First-principles data

monoclinic Hf₄ZrSSe₉ (#8) by LDA (remark: doubtful: it includes the strain energy of another functional's geometry) => energy relative to the composition-weighted average of Hf₅SSe₉ and Zr₅SSe₉ in their Cm forms 1.332 meV atom⁻¹
monoclinic HfZr₄SSe₉ (#8) by LDA (remark: doubtful: it includes the strain energy of another functional's geometry) => energy relative to the composition-weighted average of Hf₅SSe₉ and Zr₅SSe₉ in their Cm forms -1.476 meV atom⁻¹